Calculations on Hf$_2$CN$_4$ (P$\bar{3}$m1, #164) with DFT-PBEsol yield a C$_{13}$ of 117.2 GPa, a C$_{33}$ of 338.0 GPa, a C$_{44}$ of 15.68 GPa, a VRH Poisson's ratio of 0.413, a longitudinal wave velocity of the polycrystalline aggregate of 5.153 km s⁻¹ and a polycrystalline shear wave velocity of 1.981 km s⁻¹.

Calculations on TaAgPtZn (I$\bar{4}$m2, #119) with PET-OMat-S (machine-learned potential) yield a heat of formation of -0.16 eV/atom.

With DFT (LDA), we obtain for Ca$_2$Ag$_2$Al (Immm, #71) a density of states within about 0.2 eV of the Fermi energy of 0.473 states/eV per atom.

With DFT-HSE06, we obtain for Ag$_2$BiGaSe$_4$ (I$\bar{4}$, #82) (remark: without LO-TO splitting) a highest optical phonon frequency at Γ of 224 cm⁻¹.

Calculations on GeAs$_2$Te$_4$ (R$\bar{3}$m, #166) (-3.6% [1$\bar{1}$00] uniaxial strain, lateral dimensions fixed) with CAM-B3LYP yield a calculated minimum vertical band gap of 1.745 eV.

Calculations on Sc$_3$MnPb$_2$ (P$\bar{3}$m1, #164) with TM (remark: doubtful: it includes the strain energy of another functional's geometry) yield a mixing energy relative to Sc$_2$Pb and Mn$_2$Pb in the P63/mmc structure of -40.32 meV/atom.

With HLE16, we obtain for BaCl4 (P-1) (remark: doubtful) a hole conductivity effective mass (directional harmonic mean) of 1.940 m0.

With SevenNet-0 (machine-learned potential), we obtain for Ca$_4$PSbO (I4mm, #107) a G$_H$ of 23.28 GPa, a Hill-averaged Young's modulus of 60.21 GPa, a C$_{11}$ of 87.94 GPa, a C$_{12}$ of 33.31 GPa, a C$_{13}$ of 30.81 GPa and a C$_{33}$ of 73.40 GPa.